Simulation summary

* Zr2CuSi2(112) (space group C2/m): DFT-r2SCAN workfunction 4.3 eV
* Sc2Hf3N4 (space group P-3m1), (10-12) surface: DFT-r2SCAN workfunction 3.0 eV
* hR6-CaSi2(10-14): DFT-r2SCAN workfunction 4.0 eV
* TiFe5 (space group Cmmm), (111) surface: DFT-r2SCAN workfunction 4.1 eV
* Ba3LaO4(01-12) (space group R-3m): DFT-r2SCAN workfunction 2.3 eV
* Ti6ZnSn (space group Pm-3), (221) surface: DFT-r2SCAN workfunction 3.8 eV
* Zr6N(10-13) (space group P-3m1): DFT-r2SCAN workfunction 3.9 eV
* MnFe8(310) (space group I4/mmm): DFT-r2SCAN workfunction 4.0 eV
* Ta5Ga3(110) (space group I4/mcm): DFT-r2SCAN workfunction 4.4 eV
* ZrTi4N6(001) (space group Cmcm): DFT-r2SCAN workfunction 4.0 eV
* Pd3Al(111) (space group Pm-3m): DFT-r2SCAN workfunction 4.9 eV
* Ca2AgGa7(110) (space group P-4m2): DFT-r2SCAN workfunction 3.9 eV